At the MACE-MPA-0 (machine-learned potential) level, ordered Sn0.2Si0.8 (space group Cm) ((001) biaxial strain, ε = -1.2%) shows an E_strained − E_unstrained of 3.108 meV atom⁻¹ and an avg. in-plane stress (+ = tension) of -1.775 GPa.
At the r2SCAN meta-GGA level, PtTiZr2Si4 (space group Pm) ((100) biaxial strain, ε = -1%) shows a longest Si bond length in the first coordination shell of 2.961 Å and a strain component in the direction normal to (100) of 0.972 %.